Computed values

* VAsO4 (I41md): DFT (r2SCAN) density 5.38 g cm⁻³, decomposition energy ΔE$_d$ (compound minus competing phases) 72 meV/atom, cohesive energy per atom 5.04 eV atom⁻¹, density of states at the Fermi level 0.07 per eV per atom
* sodium monosulfide (Pmm2): hybrid DFT (HSE06) computed minimum direct band gap 2.13 eV